First-principles data

| Formula | Symmetry | Functional | Remark | Enthalpy of mixing ΔH_mix from the P4/m end members Hf₅MoSi₄ and Ti₅MoSi₄ [meV per atom] |
|---|---|---|---|---|
| MoTiHf₄Si₄ | P4/m | SCAN | doubtful: it includes the strain energy of another functional's geometry | -16.67 |